compound  space group  case  functional  result
Ba2IrO4  I4/mmm  -0.8% biaxial strain in the (100) plane  r2SCAN meta-GGA  DOS within ~0.2 eV of EF 0.494 states/eV per atom; strain energy 1.286 meV/atom; mean in-plane stress σ∥ (positive = tensile) -1.738 GPa
cubic MgNi7  Fm-3m, no. 225  -  DFT (PBEsol)  DOS within ~0.2 eV of EF 1.263 states/eV per atom; spin polarization near the Fermi level -63.29 %; isotropic shear modulus μ (Hill approximation) 87.21 GPa; polycrystalline Young's modulus (Hill) 226.8 GPa; elastic modulus C11 253.1 GPa; elastic modulus C12 157.8 GPa